Simulation summary

compound  symmetry  theory  V/N [Å^3/atom]
orthorhombic NO2TiY  I2_12_12_1  DFT (PBEsol)  11.3
monoclinic Nb4Pd  C2/m  MACE-MPA-0 (machine-learned potential)  17.6
LiAlS2  I-42d  AM05  19.9
tetragonal ordered MgSe0.2Te0.8  I-4m2  PET-OMAD-S (machine-learned potential)  31.8
cubic AsSiTi6  Pm-3  BLYP  16.3
hexagonal AlCuZn2  P6_3/mmc  r2SCAN meta-GGA  14.4
orthorhombic AsLi2O8PSr2  Amm2  r2SCAN meta-GGA  13.6
Mg2Rh  C2/m  HSE06 hybrid DFT  17.1
TlSe3Cl  R3m  DFT (PBEsol)  29.9
hexagonal LuP2Ta  P6_3/mmc  HSE06 hybrid DFT  17.9
orthorhombic CaOPSc  Pmma  MACE-MPA-0+D3(BJ) (machine-learned potential)  18.7
rhombohedral I6LaRbTl2  R3  r2SCAN meta-GGA  50.9